Calculated properties

| compound | symmetry | functional | calculated band-gap energy [eV] |
|---|---|---|---|
| BiAsS3 | Pna21 | HSE06 hybrid DFT | 2.02 |